Computed values

GGA-PBE gives Hf<sub>2</sub>ZrSnTi<sub>4</sub>O<sub>16</sub> [C2] (remark: doubtful: the cell and its end members may not have kept one structure) an energy of mixing ΔE<sub>mix</sub> (reference states: HfZrTi<sub>2</sub>O<sub>8</sub> and HfSnTi<sub>2</sub>O<sub>8</sub>, both in space group I-4) of -0.032 meV atom⁻¹.